{"formula": "Mn6S4SeTe", "sg": "Cm, monoclinic", "case": "uniaxially strained by +0.5% along [001]", "xc": "PBEsol+DMFT", "remark": "not the ground state", "largest local d moment surviving at long times in the paramagnet [μB]": 4.828, "max. d-shell μ_inst [μB]": 4.845}
{"formula": "Fe5Ga2Ge", "sg": "I4/mmm, tetragonal", "xc": "GGA-PBEsol", "enthalpy of formation [eV atom⁻¹]": -0.11}
{"formula": "Au3AgIn4", "sg": "R3, rhombohedral", "xc": "GGA-PBEsol", "density ρ [g/cm³]": 11.65, "mean nearest-neighbor separation [Å]": 2.807, "unit-cell edge length a [Å]": 8.565, "unit cell dimension c [Å]": 7.793, "first-shell ⟨d⟩ at the In site [Å]": 2.883}
{"formula": "Mg4ZrNbFe2Rh8", "sg": "I4/mmm", "xc": "PET-OMat-S (machine-learned potential)", "bulk elastic modulus [GPa]": 158}
{"formula": "AuAs3O6", "sg": "P2/m", "xc": "r2SCAN0", "calculated VBM–CBM gap [eV]": 2.25}
{"formula": "BaGe3O4", "sg": "P-62c", "xc": "HSE", "electron band mass [m_0]": 0.51}
{"formula": "Cr2S3Se", "sg": "P3m1", "xc": "r2SCAN+D3(BJ)", "unit-cell edge length a [Å]": 3.074, "unit cell dimension c [Å]": 12.38, "density ρ [g/cm³]": 4.578, "mean nearest-neighbor separation [Å]": 2.301, "shortest Cr–X distance (X in the first shell) [Å]": 2.275, "longest Cr–neighbour distance in the first coordination sphere [Å]": 2.395}
{"formula": "RuPt", "sg": "P4/mmm", "xc": "HSE", "density of states within about 0.2 eV of the Fermi energy [states/eV per atom]": 0.914, "mean Fermi speed [10⁵ m/s]": 7.283}
{"formula": "L12 trinickel aluminide", "xc": "GGA-PBEsol", "mean atomic volume [Å³ per atom]": 10.9}
{"formula": "Sn3Si4Ge7", "sg": "R3m, rhombohedral", "case": "ordered, space group R3m, 14% unlike pairs", "xc": "GGA-PBEsol", "enthalpy of formation [eV atom⁻¹]": 0.08}
{"formula": "MnNi5", "sg": "P-62m", "case": "-2.25% biaxial strain in the (0001) plane, other dimensions held", "xc": "HSE", "calculated VBM–CBM gap [eV]": 0.00}
{"formula": "ZrNbPd2Si4", "sg": "Pm, monoclinic", "xc": "WC", "mean atomic volume [Å³ per atom]": 15.7}
{"formula": "CsMgIrCl6", "sg": "P312, trigonal", "xc": "vdW-DF-cx", "calculated smallest direct gap [eV]": 2.243}
{"formula": "Pt3Se4", "sg": "C2/m, monoclinic", "xc": "HSE12s", "density of states within about 0.2 eV of the Fermi energy [states/eV per atom]": 0.284}
{"formula": "CoAg", "sg": "R-3m, rhombohedral", "case": "at p = 2 GPa", "xc": "MACE-MPA-0 (machine-learned potential)", "mean atomic volume [Å³ per atom]": 14.4}
{"formula": "Fe2Pd3Ni3", "sg": "Pmmm, orthorhombic", "xc": "LDA", "lowest zone-center optical phonon frequency (negative if imaginary) [cm^-1]": 125.6}
{"formula": "C26H12Se8", "sg": "P-1", "case": "on the lattice of C26H12S8", "xc": "r2SCAN+D3(BJ)", "remark": "doubtful", "harmonic average of the effective mass of holes over crystal directions [m_0]": 0.823}
{"formula": "ordered Ti0.25Zr0.75Pt", "sg": "Pmmm, orthorhombic", "xc": "GGA-PBEsol", "calculated VBM–CBM gap [eV]": 0.00}
{"formula": "LiYO2", "sg": "P4/nmm", "case": "on the lattice of LiBiO2", "xc": "rev-vdW-DF2", "optical transition energy (median) [eV]": 7.696}
{"formula": "Cs4CdZnSn2", "sg": "C2/m, monoclinic", "xc": "r²SCAN", "calculated VBM–CBM gap [eV]": 0.64}
{"formula": "CoNiCl6", "sg": "P-31m, trigonal", "xc": "rev-vdW-DF2", "spin polarization ratio near the Fermi energy [%]": 98.61, "maximum site-projected spin moment [μB]": 0.733}
{"formula": "BaZnInGa2", "sg": "Imm2", "xc": "GGA-PBEsol", "bulk elastic modulus [GPa]": 51}
{"formula": "PtS2F2", "sg": "C2/m, monoclinic", "xc": "r2SCAN+rVV10", "density of states within about 0.2 eV of the Fermi energy [states/eV per atom]": 0.428}
{"formula": "strontium peroxide", "sg": "I4/mmm, tetragonal", "case": "at p = 3 GPa", "xc": "GGA-PBEsol", "electron band mass [m_0]": 0.58}